Formula & System & Functional & Remark & Result \\
\hline
F-terminated Si(100)-(2×1) (one F per dimer atom) & etch step Cl2(g) → Cl (on a further Si) + Cl (on a further Si), with the surface's Si-Si parted (the first reaction of Cl2 near the Si-Si back bond of (*Si)SiF3; once the site has reacted with 2 F2), simulation cell of 1.18 nm² & HSE06-D3(BJ)//r2SCAN+rVV10 with a ωB97M-V cluster correction & not checked against measurements & energy change on adsorption of the intact reactant (negative if bound) -0.21 eV; E$_{rxn}$ (product minus isolated reactants) -3.78 eV \\
α-cristobalite SiO$_{2}$(101) with 4.9 single Si-OH groups per nm² & reaction Ta-O-H* + HfCl4 → Ta-O-HfCl3* + HCl (next cycle's ligand exchange; following O-H* + TaCl5 → O-TaCl4* + HCl and then O-TaCl4* + H2O → O-TaCl3(OH)* + HCl and then O-TaCl3(OH)* + H2O → O-TaCl2(OH)2* + HCl and then O-TaCl2(OH)2* + H2O → O-TaCl(OH)3* + HCl and then O-TaCl(OH)3* + H2O → O-Ta(OH)4* + HCl; the grafted Ta is bonded to one O and one OH of the surface), A = 1.63 nm² per surface cell & HSE06-D3(BJ)//r2SCAN+rVV10 & not checked against measurements & energy of adsorption before reaction, with negative values for bound states -2.17 eV; reaction energy with both reactants and products at infinite separation -1.01 eV; ΔE$_{rxn}$ from the separated reactants to the separated products, at the most favourable site found -1.13 eV; E$_{rxn}$ with the gaseous product still adsorbed, relative to the separated reactants -1.24 eV; product desorption energy 0.23 eV \\
hydrogen-covered Si(001)-(2×1) surface, apart from the reaction site, with one arsenic atom directly underneath that site & reaction SiHCl3(g) → SiHCl2* + Cl* (dissociative adsorption) at the two atoms of one dimer (bare Si and bare Si), A = 2.36 nm² per surface cell & RPBE//r2SCAN+rVV10 & not checked against measurements & energy of adsorption before reaction, with negative values for bound states 0.27 eV; energy change on going from the separated reactants to the product -0.74 eV \\
F-terminated Ge(100)-(2×1) (one F per dimer atom) & etch step F2(g) → F (on a further Ge and a further Ge) + F (on the site's neighbour Ge), with the surface's Ge-Ge parted (the first reaction of F2 near the Ge-Ge dimer bond of (*Ge)2(*GeF)GeF), simulation cell of 1.28 nm² & RPBE//r2SCAN+rVV10 & not checked against measurements & energy change on adsorption of the intact reactant (negative if bound) 0.20 eV; E$_{rxn}$ (product minus isolated reactants) -4.76 eV \\